{"formula": "Cd3Te2Se", "sg": "Cm, #8", "xc": "r²SCAN0", "E_mix (ref. CdSe and CdTe, both R3m) [meV atom⁻¹]": 13.92}